At the HSE06 level, Mn replacing Y in bixbyite yttrium sesquioxide (charge +1, spin 3/2, on the Y site with 6 O at a mean 2.28 Å, about S6 symmetry, nucleus: Y with 6 O at 2.24 to 2.37 Å, 3.44 Å from the atom with the most spin, mean of 6 alike) (remark: hardly checked against measurements for such a metal; the isotropic part lacks core polarization) shows an isotropic HFCC of ⁸⁹Y of -2.01 MHz and an A_dip(⁸⁹Y) (A∥ = A_iso + 2A_dip) of -0.24 MHz.